Within r2SCAN meta-GGA, an isolated 1.09 nm thick (110) slab of Ir (Fm3̄m) (8 atomic layers, with 9.5 N atoms/nm² adsorbed in an ordered layer on the top face, 300 K, current along [1-10]) (remark: not checked against measurements; the adsorbed layer is unstable against desorbing as molecules; for the clean film: a lower magnetic state may have been missed; for the clean film: magnetic here, unlike the bulk, perhaps spuriously; for the clean film: functionals differ widely on its moments) is found to have a ballistic conductance normalised by that of the bare film for the same transport direction of 0.940.